| Formula | Space group | Case | Theory | Remark | Result |
|---|---|---|---|---|---|
| tetragonal Ni3S4 | I4_1/amd, #141 | - | r2SCAN | - | density of states within about 0.4 eV of the Fermi energy 0.562 states/eV per atom |
| trigonal GeSiSn | P3m1, #156 | Sb incorporated on the Sn sublattice (next to 4 Si), sublattice concentration 1/8 | PBEsol | - | density of states within about 0.4 eV of the Fermi energy 0.209 states/eV per atom |
| orthorhombic Al2GaRh3Th3 | Amm2, #38 | - | PBEsol | - | density of states within about 0.4 eV of the Fermi energy 0.646 states/eV per atom; E_mix (ref. ThRhAl and ThRhGa, both P-62m) -3.374 meV per atom |
| orthorhombic MoNbSe8W2 | Pmm2, #25 | - | PBEsol | - | density of states within about 0.4 eV of the Fermi energy 0.263 states/eV per atom |
| orthorhombic Mo5Ta | Cmmm, #65 | - | r²SCAN+SOC | - | density of states within about 0.4 eV of the Fermi energy 0.501 states/eV per atom |
| W3GeSi5 | Fmm2 | Al substituting for Si (next to 3 Ge, 2 Si and 5 W), 1 in 15 | r2SCAN | - | density of states within about 0.4 eV of the Fermi energy 0.160 states/eV per atom |
| Y3Sc2InP6 | P3m1 | - | PBEsol | - | density of states within about 0.4 eV of the Fermi energy 0.174 states/eV per atom |
| VRuN | I-4m2 | Se substituting for N (next to 2 Ru and 4 V), 1 in 10 | r2SCAN | - | density of states within about 0.4 eV of the Fermi energy 0.734 states/eV per atom |
| hexagonal PbS2Ta | P6_3/mmc, #194 | - | PBEsol | doubtful | density of states within about 0.4 eV of the Fermi energy 0.327 states/eV per atom |
| tetragonal CGeSi2 | P-4m2, #115 | - | LDA (VWN) | - | density of states within about 0.4 eV of the Fermi energy 0.195 states/eV per atom |
| trigonal C2Ge2Si3Sn | P3m1, #156 | In incorporated on the Sn sublattice, sublattice concentration 1/4 | r²SCAN+SOC | - | density of states within about 0.4 eV of the Fermi energy 0.095 states/eV per atom |
| orthorhombic Al5Ti3 | Pmmm, #47 | - | PBE | - | density of states within about 0.4 eV of the Fermi energy 0.593 states/eV per atom |